Simulation summary

| Compound | Functional | Remark | Result |
|---|---|---|---|
| tetragonal diplatinum silicide (112) on top of cubic MgCu₂(110) | r2SCAN+rVV10 | - | separation work 3.31 J/m^2; shortest interatomic distance across the interface 2.26 Å; Φ(Pt₂Si) − Φ(MgCu₂) 1.24 eV |
| hexagonal ThIr₅(101̄0) on top of trigonal GST(0001) | r2SCAN+rVV10 | this method failed a lab check: work of separation | separation work 2.11 J/m^2 |
| P-6m2 WN(10-10) on Pbam PbZrO3(001) | r2SCAN+rVV10 | this method failed a lab check: work of separation | separation work 2.09 J/m^2 |
| cubic Ti₃AlC(100) on top of cubic Co₂MnGe(100) | r2SCAN+rVV10 | - | separation work 6.05 J/m^2; shortest interatomic distance across the interface 1.94 Å; Φ(Ti₃AlC) − Φ(Co₂MnGe) 0.141 eV |
| cubic niobium(110) on top of rhombohedral boron subarsenide (011̄2) | r2SCAN+rVV10 | this method failed a lab check: work of separation | separation work 3.98 J/m^2 |
| rhombohedral diyttrium carbide (101̄4) on top of orthorhombic ScAlN₂(010) [wurtzite (10-10)] | r2SCAN+rVV10 | this method failed a lab check: work of separation | separation work 1.68 J/m^2 |
| Pa-3 MgTe2(100) on F-43m CuI(110) | r2SCAN+rVV10 | - | separation work 0.273 J/m^2; shortest interatomic distance across the interface 2.53 Å; interface dipole -0.00766 eV |
| hexagonal tungsten mononitride (101̄0) on top of tetragonal MnPd(001) | r2SCAN+rVV10 | - | separation work 2.87 J/m^2; shortest interatomic distance across the interface 2.15 Å; Φ(WN) − Φ(MnPd) 0.604 eV |